Simulation summary

Ag4ZrS4 in I-42m, No. 121; r²SCAN; volume: 23.2 Å³ per atom
Lu5Y3O12 in I2_12_12_1, No. 24; r²SCAN; rms displacement along one axis at 298 K (Lu): 0.060 Å; rms displacement along one axis at 298 K (Y): 0.064 Å; rms displacement along one axis at 298 K (O): 0.073 Å